Y2SbO2 (space group I4/mmm, tetragonal) by r2SCAN+rVV10 → net magnetization 0.00 μ_B/atom